When a (11-20)-oriented surface of CrScAs2 (space group R-3m, #166) (7.5 Å thick film) is calculated with r²SCAN, the surface formation energy is 1.35 J/m². We ran PET-MAD-S 1.6 (machine-learned potential) on a (110)-oriented surface of Pd3HfSc2Ge3 (space group Amm2, #38) (3.7 Å thick film) and found that its surface formation energy is 1.80 J/m². When the (10-10) surface of ScAl2 (space group P63/mmc) (13.8 Å film) is calculated with PBEsol, the surface formation energy is 1.47 J/m². When a (001)-oriented surface of InSc2N3 (space group Cmcm, #63) (9.1 Å thick film) is calculated with r2SCAN+D3(BJ)-ATM, the surface formation energy is 1.37 J/m². When a (010)-oriented surface of Ga2Ca3Ge4 (space group C2/m, #12) (6.1 Å thick film) is calculated with r²SCAN, the surface formation energy is 0.88 J/m². When a (100)-oriented surface of Bi4Y5Se (space group I4/m, #87) (14.5 Å thick film) is calculated with r²SCAN, the surface formation energy is 0.74 J/m². When the (110) surface of Ti4Ag3 (space group I4/mmm) (10.2 Å film) is calculated with r²SCAN, the surface formation energy is 1.89 J/m². When a (100)-oriented surface of InZnLa6 (space group I4/mmm, #139) (10.6 Å thick film) is calculated with PBEsol, the surface formation energy is 0.79 J/m². We ran PBEsol on a (100)-oriented surface of Ni5Co4 (space group I4/mmm, #139) (14.7 Å thick film) and found that its surface formation energy is 2.82 J/m². When the (10-11) surface of Ti6Ni7 (space group R-3m) (12.1 Å film) is calculated with MEAM (force field), the surface formation energy is 2.76 J/m². We ran HISS on a (001)-oriented surface of Zn5Au6Mg (space group Immm, #71) (19.7 Å thick film) (remark: doubtful: it includes the strain energy of another functional's geometry) and found that its surface formation energy is 0.98 J/m². When a (100)-oriented surface of Cu2Pd5Ti (space group I4/mmm, #139) (3.9 Å thick film) is calculated with PBEsol, the surface formation energy is 1.90 J/m². We ran BEEF-vdW on a (10-10)-oriented surface of Fe6SiGe2 (space group P-62m, #189) (22.3 Å thick film) (remark: doubtful: it includes the strain energy of another functional's geometry) and found that its surface formation energy is 1.68 J/m². We ran PBEsol on a (100)-oriented surface of AlAu8Pd2 (space group C2/m, #12) (13.8 Å thick film) and found that its surface formation energy is 1.45 J/m². When a (110)-oriented surface of Ga2AgSc8 (space group C2/m, #12) (8.9 Å thick film) is calculated with PET-OMAD-S (machine-learned potential), the surface formation energy is 1.34 J/m². We ran PBEsol on the (111) surface of UAl3 (space group Pm-3m) (12.2 Å film) (remark: not the ground state; doubtful) and found that its surface formation energy is 1.65 J/m². We ran r²SCAN on a (110)-oriented surface of Pd4MoNb (space group Pmmm, #47) (4.5 Å thick film) and found that its surface formation energy is 1.84 J/m². When a (110)-oriented surface of La5Mg4Ca (space group P4/mmm, #123) (11.1 Å thick film) is calculated with HSE06 (remark: doubtful: it includes the strain energy of another functional's geometry), the surface formation energy is 0.79 J/m². We ran LDA on a (100)-oriented surface of AlZn2Cu (space group I4/mmm, #139) (7.5 Å thick film) (remark: doubtful: it includes the strain energy of another functional's geometry) and found that its surface formation energy is 1.36 J/m². When a (100)-oriented surface of Pt3CoFe4 (space group I4/mmm, #139) (3.8 Å thick film) is calculated with EAM (force field), the surface formation energy is 2.60 J/m². When a (001)-oriented surface of CrUO4 (space group P2_1/c, #14) (10.7 Å thick film) is calculated with r²SCAN (remark: doubtful: it includes the strain energy of another functional's geometry), the surface formation energy is 1.17 J/m². We ran PBEsol on a (100)-oriented surface of ZnMg2O3 (space group Cmc2_1, #36) (14.7 Å thick film) and found that its surface formation energy is 1.44 J/m². When the (001) surface of ScGe2 (space group Cmcm) (9.4 Å film) is calculated with PBEsol, the surface formation energy is 1.35 J/m². We ran HISS+SOC on the (100) surface of La2WO6 (space group Pmn21) (11.0 Å film) (remark: doubtful: it includes the strain energy of another functional's geometry) and found that its surface formation energy is 1.06 J/m².